Pb2CdSnTe4 [P4mm], (110) surface, 15.8 Å film by BEEF-vdW (remark: doubtful: it includes the strain energy of another functional's geometry) → surface energy 0.22 J/m2
hexagonal NiSn [P6$_{3}$/mmc, #194], (10-10) surface, d$_{slab}$ = 13.6 Å by GGA-PBEsol → surface energy 1.33 J/m2